Calculated properties

Task: estimate the r²SCAN+rVV10 result for B₃₁N₃₂W (C2).
Answer: volume 9.3 Å³/atom

Task: estimate the r²SCAN+rVV10 result for K₂O₈PbSe₂ (R3̄m).
Answer: density 4.91 g cm⁻³, E_compound − E_competing phases -30 meV atom⁻¹ and cohesion energy 3.94 eV/atom

Q: What does r²SCAN+rVV10 give for Sc₇Ni₂Te₂ (scandium nickel telluride) (Imm2)?
A: The calculated band gap is 0.00 eV.

Q: What does r²SCAN+rVV10 give for AgCdInSe₃ (silver cadmium indium selenide) (Cm)?
A: The density is 5.67 g cm⁻³, the E_compound − E_competing phases is 14 meV atom⁻¹ and the cohesion energy is 3.10 eV/atom.